According to DFT (PBEsol), a sheet of BiSb3Te6 (+1% biaxial strain in its plane) has a conduction band minimum below the vacuum level of 4.50 eV.